{"formula": "Bi2MnTe4", "sg": "R-3m", "xc": "r2SCAN+rVV10", "net magnetic moment μ [μ_B/atom]": 0.0}
{"formula": "cubic niobium mononitride", "xc": "r²SCAN", "spectral bandwidth of optical hyperbolicity [eV]": 0.00, "C* value in CIELAB colour space": 2, "L*": 96, "a* (redness/greenness)": -1, "CIELAB yellow-blue coordinate b*": 2, "plasma energy (minimum over polarisation directions) [eV]": 10.01}
{"formula": "ScHf2ZrN4", "sg": "P4/mmm", "xc": "r2SCAN, from the Fermi surface", "average plasma frequency [eV]": 7.87}
{"formula": "CsTa3Te3", "sg": "Immm", "xc": "r2SCAN+rVV10", "net magnetic moment μ [μ_B/atom]": 0.0}